First-principles data

With DFT-PBEsol, we obtain for the band of the bend of CH bonded to two C and Ru (mixed with the C-C stretch of CH bonded to two C and Ru; the 2nd highest in wavenumber of 7 such; 2 modes per cell) at the reacting site after the step RuCp2 → Ru(C5H5)* + C5H5* on Ru(0001) with 0.25 ML of O in hcp hollows, (2×2) (slab model with a cell area of 1.0 nm²) (remark: not checked against measurements; the product may have lower forms) an infrared intensity (per cell, field normal to the surface) of 0.0 km/mol.
With r2SCAN+rVV10, we obtain for the reaction SnH4(g) → SnH3* + H* (dissociative adsorption; SnH3 goes to the Ge rest atom and H to the Ge adatom) at an adatom and the nearest rest atom (bare Ge and bare Ge) on clean Ge(111)-2×2 with adatoms (1.66 nm² cell) a zero-point correction to the activation barrier (from the adsorbed state) of -0.02 eV, a zero-point correction to the transition-state energy (relative to the separated reactants) of -0.01 eV, a zero-point correction to the adsorption energy before reaction of 0.02 eV and a zero-point correction to the reaction energy (from the separated reactants to the product) of 0.04 eV.